Relaxed structures from a DFT study of interstitial O near the interface of HfO2 on Si(001)

They can include metastable forms and reference structures, such as a clean host or a free molecule. Learned potentials proposed many of the starting structures, and made any amorphous part.

A periodic cell (H4Hf39O91Si104, charge -2), relaxed in r2SCAN:
238
Lattice="10.8885 0 0 0 10.8885 0 -0.3885 -0.5417 31.6355" pbc="T T T"
O 1.427 9.334 0.147
Si 7.322 8.006 0.171
O 1.225 4.115 0.259
Si 0.281 10.482 0.443
Si 5.343 10.582 0.387
Si 2.441 3.039 0.533
O 8.784 8.584 0.541
Si 7.46 3.092 0.737
Si 5.774 4.817 0.738
Si 0.016 5.153 0.668
Si 2.433 8.168 0.713
Si 1.314 1.297 1.701
Si 6.559 1.212 1.797
Si 9.517 9.454 1.765
Si 9.331 3.963 1.911
Si 6.607 6.647 1.929
Si 3.958 9.432 1.922
Si 3.973 3.992 1.982
Si 1.183 6.691 1.997
Si 10.751 2.547 3.148
Si 8.044 10.764 3.094
Si 2.596 -0.029 3.204
Si 5.252 2.536 3.281
Si 2.615 5.373 3.301
Si 8.082 5.406 3.284
Si 5.285 8.042 3.269
Si 10.708 8.085 3.276
Si 9.381 1.222 4.535
Si 6.699 9.434 4.543
Si 1.208 3.953 4.555
Si 6.659 3.983 4.565
Si 1.215 9.476 4.572
Si 3.915 1.243 4.674
Si 3.929 6.73 4.672
Si 9.408 6.732 4.677
Si 10.721 -0.092 5.939
Si 8.04 2.615 5.901
Si 10.778 5.332 5.949
Si 5.327 10.767 5.939
Si 2.554 2.634 5.968
Si 5.304 5.338 5.959
Si 2.559 8.106 5.96
Si 8.02 8.099 5.962
Si 1.185 1.274 7.309
Si 6.673 1.267 7.297
Si 3.929 3.995 7.331
Si 9.393 3.979 7.283
Si 1.224 6.713 7.327
Si 6.661 6.727 7.305
Si 3.949 9.435 7.308
Si 9.377 9.446 7.333
Si 2.578 -0.081 8.623
Si 8.045 5.365 8.616
Si 8.017 -0.079 8.681
Si 5.303 2.623 8.656
Si 10.734 2.643 8.66
Si 2.585 5.367 8.692
Si 5.287 8.068 8.659
Si 10.735 8.071 8.669
Si 3.908 1.268 10.012
Si 9.381 1.299 10.03
Si 1.201 3.998 10.044
Si 6.679 4.03 9.977
Si 9.378 6.699 10.031
Si 1.234 9.45 9.997
Si 6.625 9.441 10.031
Si 3.955 6.724 10.055
Si -0.111 -0.058 11.332
Si 8.034 2.705 11.343
Si 5.244 -0.081 11.374
Si 2.567 2.626 11.385
Si 5.329 5.345 11.373
Si -0.14 5.368 11.405
Si 7.973 8.039 11.351
Si 2.583 8.102 11.366
Si 6.59 1.39 12.623
Si 9.374 9.448 12.584
Si 3.961 3.98 12.72
Si 1.27 6.722 12.737
Si 1.214 1.278 12.787
Si 9.386 4.02 12.79
Si 6.647 6.684 12.798
Si 3.899 9.446 12.79
Si 8.003 0.004 13.772
Si 10.71 8.111 13.933
Si 5.285 2.653 14.121
Si 2.675 5.365 14.072
Si 5.242 8.042 14.123
Si 2.557 -0.066 14.182
Si -0.103 2.686 14.15
Si 8.016 5.336 14.19
Si 6.69 9.573 15.131
Si 9.245 1.284 15.27
Si 9.485 6.745 15.389
Si 1.121 9.392 15.416
Si 1.329 4.067 15.503
Si 3.972 1.274 15.564
Si 6.605 3.992 15.591
Si 3.941 6.679 15.618
Si 8.132 8.328 16.397
Si 10.33 10.58 16.53
Si 1.999 7.585 16.618
Si 5.57 -0.036 16.726
Si 7.697 2.261 16.747
Si 0.351 5.849 16.679
Si 2.925 2.949 16.874
Si 5.159 5.177 17.083
O 9.183 9.471 17.199
O 6.656 1.079 17.322
O 7.015 7.631 17.324
O 4.05 3.991 17.598
H 8.407 2.804 17.934
O 10.584 0.422 18.004
H 2.197 8.019 18.022
O 5.02 9.877 17.964
O -0.028 5.413 18.2
O 2.353 2.339 18.294
O 5.742 5.751 18.518
Hf 5.971 8.006 18.98
Hf 9.201 10.252 19.282
Hf 0.971 1.409 19.429
O 7.689 9.007 19.4
O 1.666 10.315 19.543
O 3.907 7.915 19.57
Hf 3.676 10.021 19.691
O 10.56 2.857 19.775
O 8.059 0.92 19.886
O 4.304 1.092 19.917
Hf 10.105 4.882 19.935
O 8.573 6.179 19.853
O 5.946 3.035 20.037
Hf 3.902 3.199 20.136
O 10.087 8.78 20.305
Hf 6.81 4.986 20.42
O 2.455 4.592 20.455
O 8.482 3.796 20.615
O 5.472 9.782 20.633
O 6.498 7.151 20.718
O 10.465 0.405 20.771
Hf 6.219 0.959 20.775
O 2.055 2.001 21.049
O 4.792 5.095 21.028
Hf 3.328 6.655 21.118
Hf 8.352 7.881 21.161
Hf 9.191 2.041 21.361
O 0.322 5.315 21.526
Hf 0.842 9.621 21.469
O 1.504 7.684 21.563
O 2.937 10.107 21.635
O 7.625 9.927 21.884
O 7.303 1.982 22.198
O 4.009 2.926 22.2
Hf 1.644 3.846 22.252
O 4.413 7.703 22.309
O 9.125 6.39 22.424
O -0.253 2.867 22.548
O 6.886 4.955 22.479
O 5.219 0.53 22.646
Hf 3.178 0.925 22.719
Hf 5.683 9.17 22.724
O 3.01 5.47 22.915
O 10.18 8.778 22.863
Hf 0.151 6.807 22.987
Hf 4.987 4.555 23.189
O 7.389 7.992 23.229
O 1.047 -0.19 23.254
O 9.197 0.812 23.43
O 2.017 2.319 23.665
Hf 8.603 9.789 23.718
Hf 7.835 6.029 24.007
Hf 0.19 1.541 24.088
Hf 6.809 1.537 24.128
O 0.844 5.087 24.058
O 1.625 7.783 24.326
O 5.915 3.269 24.406
O 6.673 10.412 24.405
O 3.265 -0.138 24.503
O 5.726 6.028 24.465
O 4.922 8.688 24.7
O 9.937 6.699 24.846
Hf 2.592 6.038 24.943
O 3.67 4.317 25.093
Hf 1.617 9.637 25.247
O 8.538 4.465 25.264
O 0.239 2.922 25.544
O 5.183 1.377 25.682
O 8.815 9.669 25.724
O 0.705 0.47 25.797
O 7.991 1.575 25.816
Hf 10.526 4.87 25.788
O 7.651 7.118 25.791
Hf 4.724 10.339 25.895
Hf 5.663 7.321 25.994
Hf 4.443 3.087 26.41
O 3.663 6.916 26.436
O 1.429 5.725 26.569
Hf 9.403 7.82 26.568
O 0.308 8.796 26.688
O 2.993 9.565 26.774
Hf 7.833 3.335 26.942
O 6.001 4.243 26.964
O 6.16 9.233 27.025
Hf 7.999 -0.104 27.346
O 2.544 2.742 27.329
Hf 0.501 1.892 27.365
O 9.828 3.455 27.406
O 9.909 6.061 27.537
O 9.805 0.558 27.89
O 4.477 0.311 27.979
O 6.09 6.78 27.951
O 7.116 1.718 28.097
Hf 2.462 6.758 28.143
O 8.9 8.935 28.233
O 1.412 0.276 28.555
O 3.774 5.321 28.632
O 4.747 2.944 28.735
Hf -0.111 9.765 28.713
O 7.864 4.364 28.802
Hf 3.045 9.995 28.815
Hf 10.235 4.701 29.048
Hf 5.954 5.034 28.981
O 4.164 8.292 29.048
O 1.567 8.515 28.979
O 0.622 3.034 29.098
Hf 6.137 8.465 29.079
O 6.87 -0.488 29.181
Hf 2.621 3.649 29.16
O 1.311 5.431 29.202
Hf 5.624 1.181 29.306
O 6.873 6.869 30.287
O 4.369 -0.177 30.603
O 10.266 10.245 30.572
O 2.826 2.401 30.733
O 5.195 4.658 30.812
H 7.262 2.239 30.88
O 9.833 5.136 30.931
H 2.707 6.953 31.192
O 5.973 8.827 31.423

A periodic cell (H4Hf39O91Si104), relaxed in r2SCAN:
238
Lattice="10.8885 0 0 0 10.8885 0 -0.3885 -0.5417 31.6355" pbc="T T T"
Si 7.895 8.606 0.159
O 1.354 9.318 0.15
O 1.144 4.089 0.284
Si 0.232 10.492 0.397
Si 5.397 10.683 0.392
Si 2.383 3.04 0.525
Si 7.453 3.097 0.724
Si 5.791 4.821 0.721
Si 10.842 5.155 0.659
Si 2.405 8.172 0.664
O 7.485 7.284 0.96
Si 1.288 1.277 1.681
Si 9.406 9.554 1.698
Si 3.974 9.429 1.841
Si 6.544 1.277 1.853
Si 3.938 4.02 1.926
Si 9.292 3.969 1.938
Si 1.147 6.705 1.954
Si 6.61 6.5 2.092
Si 8.029 -0.05 3.128
Si 10.741 2.547 3.137
Si 5.28 8.051 3.249
Si 10.623 8.107 3.175
Si 2.588 10.828 3.159
Si 5.21 2.59 3.285
Si 2.589 5.398 3.268
Si 8.055 5.299 3.432
Si 1.198 3.966 4.528
Si 1.165 9.46 4.507
Si 6.686 9.451 4.525
Si 3.882 1.244 4.634
Si 9.371 1.26 4.557
Si 3.907 6.746 4.645
Si 6.605 3.934 4.657
Si 9.397 6.749 4.657
Si 10.717 -0.093 5.923
Si 10.776 5.353 5.936
Si 2.516 8.114 5.933
Si 5.31 10.784 5.922
Si 2.533 2.64 5.95
Si 8.014 2.598 5.96
Si 5.266 5.356 5.978
Si 8.001 8.11 5.952
Si 6.648 1.249 7.323
Si 1.17 1.282 7.292
Si 3.899 3.997 7.329
Si 9.376 4.007 7.275
Si 1.212 6.72 7.325
Si 6.641 6.744 7.298
Si 3.917 9.449 7.276
Si 9.365 9.451 7.319
Si 2.562 -0.067 8.622
Si 8.022 5.383 8.623
Si 5.262 8.088 8.649
Si 8.005 -0.091 8.699
Si 5.285 2.634 8.668
Si 10.721 2.657 8.652
Si 2.565 5.369 8.703
Si 10.72 8.081 8.672
Si 3.891 1.278 10.017
Si 9.371 1.309 10.021
Si 1.183 4 10.046
Si 6.665 4.039 9.981
Si 3.943 6.733 10.047
Si 9.359 6.714 10.032
Si 6.606 9.438 10.036
Si 1.222 9.461 9.992
Si -0.118 -0.044 11.343
Si 5.235 -0.075 11.387
Si 2.551 2.638 11.403
Si 8.027 2.713 11.351
Si 5.316 5.359 11.385
Si 10.727 5.373 11.413
Si 7.953 8.045 11.374
Si 2.572 8.115 11.371
Si 6.586 1.396 12.63
Si 9.361 9.462 12.589
Si 3.943 4.001 12.731
Si 1.246 6.74 12.73
Si 1.202 1.289 12.802
Si 9.37 4.027 12.801
Si 6.631 6.691 12.818
Si 3.89 9.452 12.797
Si 7.995 0.016 13.809
Si 10.698 8.124 13.964
Si 5.281 2.67 14.138
Si 2.653 5.388 14.098
Si 5.229 8.056 14.148
Si 2.554 -0.058 14.201
Si -0.117 2.698 14.172
Si 8.005 5.341 14.216
Si 6.69 9.571 15.156
Si 9.245 1.297 15.299
Si 9.474 6.747 15.417
Si 1.127 9.398 15.438
Si 1.316 4.071 15.519
Si 3.97 1.286 15.57
Si 6.601 4.001 15.616
Si 3.927 6.701 15.641
Si 8.124 8.329 16.442
Si 10.336 10.588 16.56
Si 0.344 5.849 16.718
Si 1.99 7.597 16.665
Si 5.563 -0.028 16.75
Si 7.695 2.274 16.791
Si 2.918 2.949 16.891
Si 5.147 5.191 17.109
O 9.189 9.475 17.204
O 6.652 1.086 17.333
O 6.988 7.639 17.338
O 4.035 4.005 17.576
O 10.586 0.433 18.016
H 8.402 2.818 17.975
O 5.004 9.885 17.963
H 2.168 8.022 18.07
O -0.014 5.413 18.231
O 2.347 2.317 18.284
O 5.727 5.757 18.534
Hf 5.964 8.014 19.026
Hf 9.217 10.255 19.302
O 7.699 9.013 19.399
Hf 0.985 1.417 19.462
O 1.666 10.312 19.538
O 3.9 7.907 19.572
Hf 3.67 10.021 19.703
O 10.566 2.86 19.782
O 8.576 6.175 19.839
O 8.084 0.931 19.879
O 4.333 1.079 19.927
O 5.972 3.038 20.026
Hf 10.11 4.88 19.975
Hf 3.942 3.188 20.201
O 10.103 8.769 20.295
Hf 6.823 4.975 20.44
O 2.48 4.579 20.477
O 5.474 9.741 20.624
O 8.5 3.803 20.662
O 6.51 7.145 20.734
O 10.479 0.4 20.78
Hf 6.249 0.904 20.776
O 2.084 1.993 21.065
O 4.811 5.085 21.052
Hf 3.332 6.642 21.132
Hf 8.374 7.871 21.154
Hf 9.203 2.034 21.384
O 0.351 5.313 21.541
Hf 0.853 9.612 21.473
O 1.518 7.678 21.568
O 2.945 10.097 21.633
O 7.601 9.961 21.872
O 7.297 1.976 22.183
O 4.047 2.91 22.239
Hf 1.664 3.843 22.281
O 4.417 7.695 22.323
O 9.139 6.386 22.405
O -0.222 2.865 22.549
O 6.898 4.977 22.493
O 5.235 0.499 22.641
Hf 3.192 0.902 22.737
O 10.183 8.778 22.838
Hf 5.686 9.149 22.752
O 3.032 5.47 22.93
Hf 0.162 6.806 22.991
Hf 5.013 4.568 23.219
O 7.414 8.01 23.219
O 1.071 -0.204 23.259
O 9.228 0.816 23.375
O 2.039 2.298 23.681
Hf 8.619 9.805 23.688
Hf 7.835 6.059 24.006
Hf 0.206 1.527 24.088
Hf 6.777 1.536 24.095
O 0.863 5.089 24.059
O 1.643 7.775 24.334
O 5.982 3.298 24.422
O 6.674 10.404 24.435
O 3.307 -0.216 24.482
O 5.729 6.036 24.506
O 9.938 6.714 24.826
O 4.97 8.624 24.752
Hf 2.615 6.04 24.951
O 3.663 4.286 25.085
O 8.546 4.484 25.205
Hf 1.656 9.626 25.256
O 0.246 2.919 25.533
O 5.126 1.378 25.585
O 8.015 1.589 25.742
O 8.884 9.691 25.669
O 0.737 0.458 25.793
Hf 10.517 4.867 25.767
O 7.654 7.11 25.826
Hf 4.784 10.316 25.884
Hf 5.675 7.285 26.096
Hf 4.396 3.048 26.398
O 3.664 6.869 26.495
O 1.413 5.713 26.553
Hf 9.418 7.84 26.551
O 0.364 8.762 26.714
Hf 7.795 3.367 26.842
O 3.056 9.536 26.777
O 5.93 4.263 26.902
O 6.228 9.239 27.035
Hf 8.038 -0.047 27.272
O 2.522 2.764 27.34
Hf 0.492 1.896 27.352
O 9.777 3.458 27.351
O 9.889 6.067 27.505
O 4.498 0.376 27.934
O 9.826 0.591 27.863
O 7.077 1.778 27.98
Hf 2.345 6.731 28.132
O 6.118 6.776 28.121
O 8.925 9.016 28.151
O 1.441 0.287 28.534
O 7.824 4.385 28.74
O 3.68 5.354 28.726
Hf -0.065 9.79 28.673
O 4.737 3.012 28.779
Hf 3.123 9.984 28.797
Hf 5.848 4.935 28.904
Hf 10.089 4.693 29.016
O 1.633 8.524 28.992
O 6.958 -0.357 29.143
O 0.534 3.041 29.083
Hf 6.362 8.573 29.102
Hf 2.507 3.676 29.159
O 1.198 5.432 29.187
O 4.361 8.484 29.22
Hf 5.644 1.22 29.266
O 7.778 7.68 30.265
O 10.259 10.267 30.524
O 4.451 -0.004 30.645
O 2.766 2.453 30.727
O 5.42 4.886 30.849
H 7.305 2.207 30.887
O 9.761 5.104 30.926
H 2.651 6.951 31.135
O 6.145 9.039 31.484

A periodic cell (H4Hf39O91Si104, charge +2), relaxed in r2SCAN:
238
Lattice="10.8885 0 0 0 10.8885 0 -0.3885 -0.5417 31.6355" pbc="T T T"
Si 7.347 8.022 0.155
O 1.452 9.346 0.163
O 1.228 4.112 0.294
Si 0.298 10.484 0.41
Si 5.378 10.603 0.372
Si 2.454 3.049 0.501
O 8.812 8.558 0.585
Si 7.5 3.096 0.71
Si 5.803 4.81 0.707
Si 0.02 5.163 0.65
Si 2.466 8.171 0.677
Si 1.33 1.301 1.69
Si 6.592 1.229 1.785
Si 9.541 9.464 1.761
Si 9.344 3.97 1.902
Si 6.619 6.649 1.906
Si 3.986 9.438 1.894
Si 3.998 3.996 1.969
Si 1.21 6.7 1.965
Si 10.775 2.557 3.132
Si 8.062 10.78 3.088
Si 2.621 -0.029 3.18
Si 5.306 8.052 3.25
Si 5.283 2.546 3.266
Si 2.634 5.379 3.275
Si 8.089 5.406 3.269
Si 10.753 8.093 3.261
Si 9.396 1.242 4.514
Si 1.222 3.968 4.526
Si 6.709 9.447 4.523
Si 3.93 1.258 4.639
Si 6.669 3.996 4.55
Si 3.942 6.744 4.64
Si 9.415 6.754 4.634
Si 1.239 9.491 4.553
Si 10.743 -0.08 5.925
Si 2.569 2.648 5.949
Si 8.049 2.626 5.892
Si 5.313 5.348 5.945
Si 10.789 5.342 5.927
Si 2.574 8.118 5.948
Si 8.034 8.111 5.948
Si 5.34 10.779 5.925
Si 1.192 1.302 7.282
Si 6.671 1.289 7.277
Si 3.927 4.017 7.306
Si 9.389 4.008 7.254
Si 1.217 6.738 7.297
Si 6.659 6.748 7.278
Si 3.95 9.462 7.286
Si 9.38 9.471 7.307
Si 2.58 -0.059 8.622
Si 10.742 2.667 8.65
Si 8.04 5.382 8.614
Si 5.293 8.091 8.649
Si 8.019 -0.061 8.678
Si 5.304 2.647 8.654
Si 2.58 5.381 8.685
Si 10.737 8.094 8.667
Si 3.9 1.305 9.999
Si 9.376 1.333 10.005
Si 1.191 4.027 10.029
Si 6.665 4.057 9.968
Si 9.363 6.732 10.012
Si 3.943 6.756 10.025
Si 1.224 9.484 9.98
Si 6.619 9.468 10.016
Si -0.117 -0.026 11.342
Si 5.239 -0.059 11.386
Si 2.56 2.655 11.402
Si 8.03 2.728 11.352
Si 5.316 5.377 11.377
Si 10.732 5.391 11.412
Si 2.575 8.131 11.367
Si 7.961 8.068 11.37
Si 6.58 1.418 12.62
Si 9.364 9.482 12.582
Si 3.943 4.027 12.716
Si 1.244 6.761 12.718
Si 1.197 1.313 12.789
Si 9.364 4.051 12.79
Si 6.626 6.718 12.8
Si 3.88 9.477 12.782
Si 7.995 0.033 13.83
Si 10.699 8.146 13.977
Si 5.285 2.693 14.144
Si 2.649 5.407 14.103
Si 5.217 8.073 14.149
Si 2.544 -0.042 14.203
Si -0.128 2.715 14.172
Si 7.992 5.361 14.216
Si 6.658 9.598 15.144
Si 9.237 1.327 15.31
Si 9.454 6.77 15.404
Si 3.958 1.313 15.54
Si 1.292 4.096 15.495
Si 1.117 9.424 15.45
Si 6.593 4.029 15.616
Si 3.914 6.726 15.637
Si 8.092 8.352 16.47
Si 10.311 -0.283 16.588
Si 0.327 5.874 16.733
Si 1.984 7.625 16.678
Si 5.543 -0.006 16.768
Si 7.685 2.303 16.81
Si 2.89 2.967 16.891
Si 5.13 5.212 17.12
O 9.158 9.489 17.193
O 6.634 1.113 17.311
O 6.934 7.652 17.311
O 4.011 4.023 17.535
O 4.972 9.906 17.946
O 10.55 0.436 18.037
H 8.381 2.842 18
H 2.179 8.04 18.083
O 2.299 2.313 18.246
O -0.029 5.413 18.225
O 5.702 5.771 18.537
Hf 5.951 8.017 19.063
Hf 9.191 10.266 19.346
O 7.702 8.991 19.378
Hf 0.971 1.425 19.486
O 1.649 10.32 19.54
O 3.891 7.922 19.57
Hf 3.652 10.034 19.725
O 10.548 2.864 19.78
O 8.556 6.164 19.834
O 8.052 0.943 19.887
O 4.314 1.094 19.911
O 5.966 3.041 20.03
Hf 10.09 4.88 19.99
Hf 3.933 3.201 20.244
O 10.099 8.771 20.306
O 2.47 4.585 20.476
Hf 6.822 4.973 20.475
O 5.488 9.756 20.601
O 8.492 3.799 20.681
O 10.46 0.408 20.798
Hf 6.22 0.943 20.79
O 6.505 7.146 20.755
O 2.074 2.008 21.068
O 4.804 5.083 21.066
Hf 3.317 6.648 21.144
Hf 8.376 7.879 21.183
Hf 9.183 2.033 21.412
O 0.339 5.319 21.542
Hf 0.838 9.61 21.49
O 1.51 7.681 21.572
O 2.931 10.104 21.642
O 7.662 9.917 21.849
O 7.281 1.972 22.213
O 4.049 2.897 22.251
Hf 1.638 3.854 22.291
O 4.41 7.71 22.309
O 9.131 6.375 22.41
O 6.898 4.936 22.512
O 5.211 0.48 22.638
O -0.247 2.873 22.56
Hf 5.698 9.153 22.731
Hf 3.174 0.903 22.762
O 3.017 5.471 22.928
O 10.183 8.77 22.854
Hf 0.156 6.809 23.004
Hf 4.996 4.559 23.235
O 7.415 7.999 23.233
O 1.05 -0.192 23.266
O 9.203 0.824 23.417
O 2.019 2.318 23.68
Hf 8.614 9.798 23.724
Hf 7.851 6.031 24.019
Hf 0.193 1.54 24.108
O 0.852 5.086 24.066
Hf 6.81 1.536 24.152
O 1.619 7.786 24.334
O 6.701 10.409 24.39
O 3.256 -0.149 24.525
O 5.925 3.277 24.459
O 5.738 6.042 24.467
O 4.936 8.694 24.694
O 9.937 6.7 24.843
Hf 2.597 6.049 24.955
O 3.678 4.327 25.096
O 8.551 4.466 25.262
Hf 1.612 9.632 25.264
O 0.249 2.923 25.554
O 5.188 1.36 25.666
O 8.845 9.674 25.722
O 0.701 0.465 25.81
O 8.012 1.577 25.811
Hf 10.534 4.867 25.79
O 7.655 7.12 25.797
Hf 4.725 10.332 25.902
Hf 5.667 7.325 25.996
Hf 4.462 3.086 26.394
O 3.667 6.927 26.441
O 1.432 5.729 26.575
Hf 9.398 7.817 26.573
O 0.318 8.787 26.721
O 2.998 9.553 26.787
Hf 7.843 3.344 26.932
O 6.007 4.256 26.96
O 6.174 9.239 27.02
Hf 8.014 -0.093 27.339
O 2.553 2.752 27.321
Hf 0.509 1.895 27.374
O 9.833 3.455 27.41
O 9.912 6.059 27.534
O 9.813 0.56 27.897
O 6.098 6.784 27.949
O 4.475 0.327 27.968
O 7.118 1.73 28.079
Hf 2.446 6.765 28.138
O 8.895 8.937 28.234
O 1.416 0.279 28.565
O 3.77 5.345 28.641
O 4.757 2.97 28.732
Hf -0.1 9.761 28.688
O 7.87 4.371 28.801
Hf 3.053 9.996 28.809
Hf 10.226 4.702 29.038
Hf 5.955 5.034 28.951
O 1.586 8.521 29.006
O 0.629 3.043 29.107
Hf 2.626 3.669 29.131
O 4.209 8.333 29.086
Hf 6.175 8.479 29.056
O 6.878 -0.469 29.18
O 1.304 5.441 29.207
Hf 5.626 1.193 29.276
O 6.904 6.888 30.288
O 4.396 -0.131 30.628
O 10.257 10.24 30.567
O 2.846 2.42 30.726
O 5.203 4.673 30.807
H 7.344 2.24 30.873
O 9.821 5.14 30.937
H 2.742 6.953 31.165
O 6.025 8.858 31.456

A periodic cell (H4Hf39O91Si104, charge +1, net moment 1 μB), relaxed in r2SCAN:
238
Lattice="10.8885 0 0 0 10.8885 0 -0.3885 -0.5417 31.6355" pbc="T T T"
O 1.435 9.343 0.149
Si 7.338 8.014 0.154
O 1.222 4.113 0.273
Si 0.284 10.485 0.418
Si 5.362 10.592 0.37
Si 2.444 3.043 0.507
Si 0.014 5.158 0.649
O 8.804 8.564 0.553
Si 7.479 3.1 0.71
Si 5.783 4.819 0.715
Si 2.445 8.171 0.68
Si 1.318 1.3 1.679
Si 9.527 9.459 1.748
Si 6.576 1.226 1.778
Si 9.333 3.967 1.896
Si 6.613 6.65 1.907
Si 3.968 9.435 1.894
Si 3.98 3.995 1.96
Si 1.194 6.697 1.967
Si 10.76 2.551 3.127
Si 8.048 10.774 3.078
Si 2.603 -0.028 3.177
Si 5.293 8.049 3.246
Si 5.266 2.546 3.26
Si 2.621 5.377 3.276
Si 8.084 5.41 3.266
Si 10.727 8.09 3.257
Si 9.385 1.233 4.509
Si 1.212 3.96 4.525
Si 6.663 3.992 4.543
Si 6.701 9.441 4.518
Si 1.225 9.483 4.546
Si 3.922 1.25 4.637
Si 3.932 6.738 4.638
Si 9.413 6.741 4.643
Si 10.73 -0.087 5.92
Si 2.559 2.641 5.945
Si 8.039 2.622 5.887
Si 5.306 5.344 5.941
Si 10.78 5.336 5.93
Si 2.561 8.114 5.944
Si 8.024 8.105 5.943
Si 5.331 10.774 5.921
Si 1.188 1.287 7.28
Si 6.669 1.278 7.276
Si 3.925 4.004 7.304
Si 9.389 3.991 7.258
Si 1.218 6.725 7.302
Si 6.659 6.736 7.278
Si 3.946 9.448 7.284
Si 9.377 9.456 7.307
Si 2.575 -0.069 8.618
Si 10.737 2.654 8.648
Si 8.037 5.372 8.61
Si 5.288 8.08 8.648
Si 8.015 -0.072 8.675
Si 5.3 2.636 8.651
Si 2.579 5.372 8.684
Si 10.733 8.083 8.664
Si 3.902 1.286 9.999
Si 9.38 1.314 10.008
Si 1.195 4.008 10.03
Si 6.67 4.041 9.968
Si 3.948 6.737 10.031
Si 9.367 6.714 10.014
Si 1.227 9.465 9.982
Si 6.62 9.451 10.016
Si -0.115 -0.043 11.34
Si 8.031 2.714 11.347
Si 5.24 -0.073 11.382
Si 2.56 2.64 11.398
Si 5.319 5.361 11.377
Si 10.734 5.376 11.408
Si 2.577 8.117 11.366
Si 7.962 8.052 11.364
Si 6.586 1.399 12.62
Si 9.367 9.463 12.582
Si 3.947 4.005 12.72
Si 1.249 6.744 12.72
Si 1.203 1.294 12.79
Si 9.37 4.032 12.79
Si 6.632 6.699 12.802
Si 3.887 9.458 12.785
Si 7.997 0.015 13.819
Si 10.701 8.129 13.971
Si 5.285 2.674 14.141
Si 2.652 5.39 14.098
Si 5.224 8.057 14.146
Si 2.549 -0.058 14.201
Si -0.122 2.698 14.168
Si 7.999 5.345 14.212
Si 6.671 9.579 15.148
Si 9.242 1.304 15.303
Si 9.461 6.753 15.406
Si 1.121 9.405 15.447
Si 1.302 4.077 15.501
Si 3.963 1.294 15.551
Si 6.597 4.01 15.614
Si 3.92 6.707 15.636
Si 8.103 8.334 16.459
Si 10.318 10.588 16.58
Si 0.331 5.855 16.724
Si 1.986 7.603 16.671
Si 5.549 -0.022 16.761
Si 7.691 2.283 16.798
Si 2.899 2.952 16.889
Si 5.135 5.196 17.114
O 9.167 9.474 17.199
O 6.642 1.095 17.317
O 6.953 7.638 17.321
O 4.018 4.008 17.549
O 10.555 0.428 18.031
H 8.392 2.822 17.987
O 4.982 9.891 17.953
H 2.177 8.017 18.077
O -0.029 5.406 18.224
O 2.309 2.311 18.258
O 5.706 5.759 18.535
Hf 5.952 8.01 19.047
Hf 9.191 10.258 19.334
O 7.694 8.992 19.386
Hf 0.968 1.417 19.476
O 1.649 10.313 19.542
O 3.891 7.915 19.571
Hf 3.654 10.027 19.72
O 10.547 2.857 19.78
O 8.556 6.163 19.839
O 8.051 0.934 19.889
O 4.31 1.088 19.913
O 5.959 3.035 20.033
Hf 10.09 4.876 19.981
Hf 3.924 3.196 20.226
O 10.092 8.768 20.308
O 2.462 4.582 20.472
Hf 6.816 4.971 20.465
O 5.481 9.755 20.61
O 8.486 3.793 20.669
O 6.5 7.142 20.747
O 10.458 0.402 20.793
Hf 6.217 0.938 20.79
O 2.067 2.002 21.065
O 4.798 5.08 21.059
Hf 3.316 6.645 21.14
Hf 8.366 7.876 21.18
Hf 9.181 2.029 21.403
O 0.332 5.315 21.54
Hf 0.836 9.608 21.487
O 1.505 7.677 21.571
O 2.93 10.099 21.641
O 7.647 9.918 21.859
O 7.281 1.969 22.212
O 4.037 2.898 22.242
Hf 1.636 3.849 22.285
O 4.408 7.703 22.31
O 9.126 6.375 22.413
O 6.892 4.937 22.506
O 5.208 0.486 22.64
O -0.252 2.868 22.558
Hf 5.69 9.153 22.733
Hf 3.171 0.902 22.755
O 3.011 5.467 22.926
O 10.178 8.769 22.857
Hf 0.15 6.805 23.002
Hf 4.99 4.555 23.227
O 7.405 7.994 23.231
O 1.047 -0.193 23.262
O 9.199 0.818 23.419
O 2.015 2.315 23.678
Hf 8.606 9.793 23.724
Hf 7.844 6.028 24.018
Hf 0.188 1.537 24.105
Hf 6.804 1.533 24.149
O 0.845 5.082 24.064
O 1.616 7.782 24.332
O 5.921 3.273 24.447
O 6.69 10.406 24.395
O 3.253 -0.15 24.521
O 5.732 6.036 24.467
O 4.927 8.69 24.696
O 9.932 6.697 24.844
Hf 2.591 6.043 24.955
O 3.673 4.322 25.096
O 8.543 4.463 25.263
Hf 1.607 9.629 25.264
O 0.243 2.92 25.552
O 5.18 1.362 25.67
O 8.833 9.67 25.723
O 0.697 0.462 25.806
O 8.002 1.573 25.813
Hf 10.527 4.865 25.791
O 7.65 7.119 25.795
Hf 4.719 10.331 25.903
Hf 5.661 7.322 25.996
Hf 4.452 3.083 26.402
O 3.662 6.922 26.439
O 1.427 5.725 26.573
Hf 9.395 7.815 26.574
O 0.31 8.786 26.712
O 2.991 9.553 26.785
Hf 7.835 3.339 26.936
O 6.001 4.25 26.962
O 6.164 9.234 27.021
Hf 8.005 -0.099 27.343
O 2.546 2.746 27.323
Hf 0.502 1.891 27.373
O 9.826 3.453 27.408
O 9.906 6.056 27.535
O 9.806 0.557 27.895
O 6.092 6.781 27.947
O 4.47 0.319 27.971
O 7.112 1.723 28.084
Hf 2.448 6.762 28.141
O 8.891 8.934 28.234
O 1.409 0.276 28.561
O 3.767 5.335 28.636
O 4.749 2.959 28.731
Hf -0.109 9.761 28.699
O 7.864 4.366 28.801
Hf 3.044 9.994 28.814
Hf 10.224 4.7 29.041
Hf 5.951 5.034 28.96
O 1.574 8.518 28.999
O 0.622 3.039 29.103
Hf 2.619 3.66 29.14
O 4.187 8.315 29.072
Hf 6.156 8.472 29.062
O 6.869 -0.477 29.179
O 1.302 5.436 29.206
Hf 5.62 1.188 29.284
O 6.885 6.876 30.283
O 4.38 -0.151 30.616
O 10.251 10.246 30.567
O 2.834 2.409 30.724
O 5.191 4.67 30.805
H 7.312 2.247 30.867
O 9.817 5.141 30.933
H 2.723 6.951 31.168
O 6.004 8.844 31.442
